DFT results

B on Si's site in α-quartz SiO2 (P3221) (net spin 1 μB at charge 0 and 0 μB at charge -1) was studied in HISS (remark: such values missed their lab check), where its relaxation energy (charge 0, from the geometry of charge -1) equals 1.60 eV and its relaxation energy (charge -1, from the geometry of charge 0) equals 2.72 eV.
Ruᵢ in corundum (aluminum oxide) (total spin moment of 2 μB in the +4 charge state and 1 μB in the +3 charge state) was studied in HISS + one-dimensional multiphonon theory with HSE06 coupling (remark: the same atoms are lower as another defect; it has rearranged away from the named sites; an unsure charge correction; the repulsion is overstated; such values missed their lab check badly, and real capture can be far faster), where its direct multiphonon capture cross-section at 300 K (hole capture at charge +3) equals 2.2e-22 cm².
Within r²SCAN (VASP), L12 scandium trialuminide (remark: not checked against measurements) is found to have a product ρλ of resistivity and mean free path (constant mean free path) of 13.1 ×10⁻¹⁶ Ω m².
Within RPBE, a single adatom of Mo at a step of type A (square microfacet) on Rh(111) (remark: the same calculation in r2SCAN+rVV10 missed its lab check on barriers; the adatom is metastable, as it's lower once it enters or rearranges the surface) is found to have a hopping barrier on the upper terrace of 0.420 eV, a hopping barrier along the step's foot of 0.797 eV, a barrier for descending the step by a hop, from its upper edge of 1.069 eV, a Ehrlich-Schwoebel barrier by a hop (descent saddle less terrace saddle) of 0.786 eV, a barrier for descending the step by exchange, from its upper edge of 0.235 eV and a Ehrlich-Schwoebel barrier by exchange (descent saddle less terrace saddle) of -0.048 eV.
Within harmonic transition-state theory on optB88-vdW//rev-vdW-DF2, the reaction SiI3OC(CH3)(CHC(CH3)(O))* → acac* + SiI3* on Si-terminated MnP-type RhSi(011) (axes b < a < c) (acac: acetylacetonate) (remark: the same calculation in rev-vdW-DF2 missed its lab check on barriers; only an estimate, as no saddle converged; a reactant or product has no intact minimum; further bonds break past the saddle) is found to have a log10 of the reaction probability per collision from the gas (300 °C) of 0.0.
Within LAK on r²SCAN geometries, an O atom (bonded to 2 In and 2 Zn; 3.47 Å from the defect) at interstitial H (charge +1; as a hydroxyl; nearest metals Zn at 2.5 Å, Zn at 2.6 Å, In at 2.7 Å, Zn at 2.9 Å and Zn at 3.0 Å) in amorphous InGaZnO₄ generated with a cooling rate of 3 K/ps (remark: such values missed their lab check; a learned potential made the glass) is found to have a quadrupole coupling C_Q of ¹⁷O of 2.49 MHz.
Within ωB97M-V/SMD//B3LYP-D4, aqueous-phase rupture of the Si–O linkage in Si(OH)₃-OGe(OH)₃, a cluster mimicking the oxide on SiGe, by the OH⁻ anion (associative pathway, 3 additional explicit waters, etchant concentration 1 mol/L) (remark: this method missed its lab check) is found to have a gas-phase electronic part of the Gibbs energy barrier at 25 °C of 54.9 kJ/mol, a continuum solvation part of the Gibbs energy barrier at 25 °C of -10.4 kJ/mol, a zero-point part of the Gibbs energy barrier at 25 °C of -1.2 kJ/mol, a thermal enthalpy part of the Gibbs energy barrier at 25 °C of -4.1 kJ/mol and an entropic (-TΔS) part of the Gibbs energy barrier at 25 °C of 9.1 kJ/mol.
Within PBE0-D3(BJ)//ωB97X-D3(BJ), the gas-phase dissociative ionization e⁻ + SiMe(OEt) → SiMe⁺ + OEt + 2 e⁻ (remark: not checked against measurements; a structure keeps a stray imaginary mode) is found to have a thermochemical threshold energy at 0 K of 11.55 eV.
gaseous La(iBu)Cl2 was studied in PBE0-D3(BJ), where its dipole moment equals 4.77 D, its HOMO energy equals -6.56 eV, its calculated HOMO-LUMO gap equals 4.63 eV, its zero-point energy equals 316.7 kJ/mol, its standard entropy at 298 K equals 451 J/(mol K) and its harmonic wavenumber of the strongest infrared band equals 2558 cm-1.
Within HSE06 on r²SCAN geometries, a Ga atom (bonded to 5 O at 1.83 to 2.14 Å) in amorphous In-Ga-Zn oxide (In:Ga:Zn = 1:2:1) (defect-free, quenched sample 4) (remark: such values missed their lab check; a learned potential made the glass) is found to have a quadrupole coupling C_Q of ⁷¹Ga of -26.1 MHz.
a Ge vacancy near the interface of SiO2 on relaxed Si0.75Ge0.25(001) (7.9 Å from interface 1 on the Si₀.₇₅Ge₀.₂₅ side, at a site with 1 Ge and 3 Si nearest neighbours) was studied in HSE06 (remark: one site in one model; this method missed its lab check), where its isotropic Si-29 hyperfine coupling of the atom with the most spin (charge state -3) equals -451.5 MHz.
Within r2SCAN, the O-site Cl dopant in amorphous InGaZnO (In/Ga/Zn = 10/1/1) (O site originally coordinated by two Ga at 1.86 and 1.87 Å and one Zn at 1.97 Å) (remark: a learned potential made the glass; not checked against measurements; one site in one model; includes a lasting rearrangement of the glass) is found to have a reaction energy of filling the O vacancy (negative if favourable) (from ½Cl2, charge 0 when empty and +1 when filled, Fermi level at the conduction band minimum) of -3.07 eV and a reaction energy of filling the O vacancy (negative if favourable) (from ½Cl2, charge +2 when empty and +1 when filled, Fermi level at the conduction band minimum) of -0.97 eV.